Computed values

1. monoclinic In₆Zn₃Hf₂La in C2/m, No. 12: GGA-PBEsol (remark: doubtful) energy of mixing from HfZnIn2 and LaZnIn2 in the P4/mmm structure 8.994 meV/atom